Task: estimate the PBE+D3(BJ) result for monoclinic ordered Al$_{1.5}$Ga$_{0.5}$CO (No. 6).
Answer: energy of mixing from Ga2CO and Al2CO in the R3m structure -19.74 meV/atom